BrCuI in P-4m2, #115, selenium-for-bromine substitution, substitution level 1/8; DFT (PBE) (remark: doubtful: it includes the strain energy of another functional's geometry); energy of substitution 1.36 eV
ordered GaSe0.5S0.5 in P3m1, #156, bromine-for-selenium substitution (site 2 of 2), substitution level 1/8; SevenNet-0+D3(BJ) (machine-learned potential); energy of substitution -0.36 eV
C3NTi4 in R-3m, #166, sulfur-for-nitrogen substitution, substitution level 1/4; DFT (PBE) (remark: doubtful: it includes the strain energy of another functional's geometry); energy of substitution 2.39 eV
fluorite-type SrCl2 in Fm-3m, Lu substituting for Sr, 1 in 16; DFT (PBE); energy of substitution 3.76 eV
MoS2Se2W in Pm, #6, antimony-for-selenium substitution (site 1 of 4), substitution level 1/8; optB88-vdW (remark: doubtful: it includes the strain energy of another functional's geometry); energy of substitution 2.05 eV
α-Sn in Fd-3m, #227, boron substitutional, substitution level 1/32; optB88-vdW (remark: doubtful); energy of substitution 1.60 eV
Al3As2Sb in Imm2, #44, sulfur-for-antimony substitution, substitution level 1/5; DFT (PBEsol); energy of substitution -0.53 eV
GeSi3O8 in Pmmm, Ga substituting for Si (site 2 of 3), 1 in 12; DFT (PBEsol); energy of substitution 4.27 eV
CHfN2Zr2 in P3m1, #156, phosphorus-for-nitrogen substitution (next to 3 Hf and 3 Zr), substitution level 1/8; DFT (PBEsol); energy of substitution 3.13 eV
1T-HfSe2, arsenic-for-selenium substitution, substitution level 1/18; PBE+D3(BJ) (remark: doubtful); energy of substitution 1.88 eV
FeNiSb in R3m, #160, silver-for-nickel substitution, substitution level 1/8; DFT (PBEsol); energy of substitution 1.77 eV
ordered In0.5Ga0.5Sb in P3m1, #156, selenium-for-antimony substitution (site 5 of 6), substitution level 1/18; DFT (LDA) (remark: doubtful); energy of substitution -0.49 eV